Computed values

| Crystal | Symmetry | Case | Functional | Average isomer shift relative to InSb [mm/s] |
|---|---|---|---|---|
| Ba2Ag3SnSb4 | P-4m2 | 121Sb Mössbauer spectrum | r²SCAN+rVV10 | -0.56 |
| Sb₂Te₂Se | R3m, no. 160 | 121Sb Mössbauer parameters | r²SCAN+rVV10 | -6.40 |
| Sr₃Ag₇Sb₄ | C2/m, no. 12 | 121Sb Mössbauer parameters | r2SCAN | 0.73 |
| K₂Al₂Sb₃ | P2₁/c, no. 14 | 121Sb Mössbauer parameters | r²SCAN+rVV10 | 0.58 |
| CaSn₂Sb₂ | Cmcm, no. 63 | 121Sb Mössbauer parameters | r²SCAN+rVV10 | -1.45 |
| tricalcium diantimonide | Pnma, no. 62 | 121Sb Mössbauer parameters | r²SCAN+rVV10 | 1.48 |
| Sr₂Ir₄GeSb₃ | P4̄m2, no. 115 | 121Sb Mössbauer parameters | r2SCAN | 2.26 |
| Sc₄Co₃Sb₄ | Pm, no. 6 | 121Sb Mössbauer parameters | r2SCAN | 2.29 |
| La₂NiCu₃Sb₄ | P4̄m2, no. 115 | 121Sb Mössbauer parameters | r2SCAN | 0.63 |
| La₂Mn₃Sb₃O₁₄ | C2/m, no. 12 | 121Sb Mössbauer parameters | r2SCAN | 7.98 |
| Ba₃Ni₂Sb₄ | C2/m, no. 12 | 121Sb Mössbauer parameters | r²SCAN+rVV10 | 0.60 |
| AgSbSe₂F₆ | C2/c, no. 15 | 121Sb Mössbauer parameters | r2SCAN | 9.74 |
| NbSb₃(PO₄)₆ | R3, no. 146 | 121Sb Mössbauer parameters | r2SCAN | 2.37 |
| FeRuSb₆ | C2/m, no. 12 | 121Sb Mössbauer parameters | r²SCAN+rVV10 | -0.61 |
| La2Ni3PdSb4 | P-4m2 | 121Sb Mössbauer spectrum | r2SCAN | 1.14 |
| BaAg₃Sb₂ | C2/m, no. 12 | 121Sb Mössbauer parameters | r²SCAN+rVV10 | 0.44 |
| BaCu₂Sb₃ | I4/mmm, no. 139 | 121Sb Mössbauer parameters | r²SCAN+rVV10 | -0.61 |
| Sr₂YRh₄Sb₃ | P4̄m2, no. 115 | 121Sb Mössbauer parameters | r2SCAN | 2.03 |
| RbSb₂Br₇ | P1̄, no. 2 | 121Sb Mössbauer parameters | r²SCAN+rVV10 | -7.81 |
| Sb2(PO4)3 | R-3 | 121Sb Mössbauer spectrum | r2SCAN | 3.41 |
| Ti₄Mo₂C₃Sb₃ | C2/c, no. 15 | 121Sb Mössbauer parameters | r2SCAN | 0.29 |
| K₅SnSb₃ | P2₁/c, no. 14 | 121Sb Mössbauer parameters | r²SCAN+rVV10 | 0.39 |
| CoFe₃Sb₂(PO₄)₆ | R3, no. 146 | 121Sb Mössbauer parameters | r2SCAN | -7.46 |
| LiBa₂Cu₃Sb₄ | P4̄m2, no. 115 | 121Sb Mössbauer parameters | r2SCAN | 0.11 |
| Mg₄Pd₅Sb₄ | R3m, no. 160 | 121Sb Mössbauer parameters | r2SCAN | 1.11 |
| CeNi₂Sb₂ | P4/nmm, no. 129 | 121Sb Mössbauer parameters | r2SCAN | 1.35 |
| La₂Ni₃IrSb₄ | P4̄m2, no. 115 | 121Sb Mössbauer parameters | r2SCAN | 1.29 |
| Ba₃In₂Sb₄ | C2/c, no. 15 | 121Sb Mössbauer parameters | r²SCAN+rVV10 | 0.53 |
| Ti3Sb2(PO4)6 | R3 | 121Sb Mössbauer spectrum | r2SCAN | -6.92 |
| Y₈GeSb₄Se₃ | R3̄m, no. 166 | 121Sb Mössbauer parameters | r²SCAN+rVV10 | 1.60 |
| Au₄In₃Sb₃ | P3m1, no. 156 | 121Sb Mössbauer parameters | r2SCAN | -3.17 |
| Ca₂Rh₄AgSb₃ | P4̄m2, no. 115 | 121Sb Mössbauer parameters | r2SCAN | 1.81 |